Simulation summary

* tetragonal NaLi2BrI2 (space group I4/mmm, #139), 1 GPa: WC calculated smallest direct gap 4.029 eV
* rhombohedral Al8PAs6Sb (space group R3m, #160): HSE06 hybrid DFT calculated smallest direct gap 1.537 eV
* orthorhombic barium lithium silver arsenide Ba4Li3AgAs4 (space group Imm2, #44), in the unit cell of Ba4Li3AgP4: HISS+SOC calculated smallest direct gap 1.512 eV
* Mg2CdZnO4 (space group R3m): B1WC calculated smallest direct gap 2.899 eV